Sc2In3GaN6 in P3m1, Hg substituting for In (site 1 of 3), 1 in 9 by DFT (r2SCAN) → energy of substitution 3.53 eV
hexagonal Fe5Si3 in P6_3/mcm, Au substituting for Si (AuSi), on 1 of 12 sublattice sites by AM05 (remark: doubtful: it includes the strain energy of another functional's geometry) → energy of substitution 3.71 eV
cubic CrFe4Ir in F-43m, Pt substituting for Ir (PtIr), on 1 of 4 sublattice sites by DFT (PBEsol) (remark: doubtful) → energy of substitution -0.22 eV
tetragonal Ca2PtAu in P4/mmm, Cu substituting for Au (CuAu), on 1 of 8 sublattice sites by hybrid DFT (HSE06) → energy of substitution 1.28 eV
monoclinic Nb4W2C5 in C2, N substituting for C (NC) (site 4 of 5), on 1 of 15 sublattice sites by r2SCAN+rVV10+SOC (remark: doubtful: it includes the strain energy of another functional's geometry) → energy of substitution -0.42 eV
galena (PbS) in Fm-3m, Nb substituting for Pb (NbPb), on 1 of 16 sublattice sites by optB88-vdW (remark: doubtful: it includes the strain energy of another functional's geometry) → energy of substitution 1.65 eV
ZrSnS2Se2 in P-3m1, Al substituting for Sn, 1 in 4 by rVV10 (remark: doubtful) → energy of substitution -0.92 eV
orthorhombic CaTiN2 in Pmmn, Se substituting for N (SeN) (6-fold site), on 1 of 16 sublattice sites by PET-OMat-S+D3(BJ) (machine-learned potential) → energy of substitution 0.30 eV
monoclinic ordered Ta0.25Nb0.75Al3 in P2/m, Ga substituting for Al (GaAl) (site 1 of 6), on 1 of 24 sublattice sites by DFT (PBEsol) → energy of substitution 0.00 eV
cubic Pd3Sn2S2 in I2_13, Te substituting for S (TeS), on 1 of 8 sublattice sites by PET-MAD-S 1.6 (machine-learned potential) → energy of substitution 0.56 eV
rhombohedral LaPdGaAl in R3m, Cd substituting for Ga (CdGa), on 1 of 8 sublattice sites by DFT (PBEsol) → energy of substitution 1.03 eV
rhombohedral MoNiAl10 in R-3, Mn substituting for Ni (MnNi), on 1 of 4 sublattice sites by DFT (r2SCAN) → energy of substitution -0.26 eV
trigonal TaSi2 in P3_112, Ca substituting for Ta (CaTa), on 1 of 9 sublattice sites by DFT (PBEsol) → energy of substitution 2.59 eV
monoclinic Ca2WO5 in C2, Cd substituting for Ca (CdCa), on 1 of 8 sublattice sites by hybrid DFT (HSE06) → energy of substitution 4.46 eV
trigonal LuCuIn in P31m, Sc substituting for Lu (ScLu), on 1 of 9 sublattice sites by r2SCAN+rVV10 (remark: doubtful: it includes the strain energy of another functional's geometry) → energy of substitution 0.11 eV
TlSn2Br5 in Fmmm, Ge substituting for Sn, 1 in 8 by AM05 (remark: doubtful: it includes the strain energy of another functional's geometry) → energy of substitution 0.67 eV